First-principles data

| crystal | case | functional | remark | net Ru growth per cycle (400 °C) [atoms/nm²] |
|---|---|---|---|---|
| two-step (AB) thermal ALD of Ru on single-crystal Ru(101̄5), A = RuO₄, B = HCOOH | doses: 10 Pa for 2 s then 100 Pa for 10 s, with 5 s purges | a mean-field microkinetic model on rev-vdW-DF2 (worse than guessing on published processes) | this model missed its lab check; every site acts as a step edge in the model; no growth of Ru, with solid RuO2 favoured; that may be false, as this functional puts deposition too far uphill; the precursor alone deposits more if its residues can form a compound | 0.079 |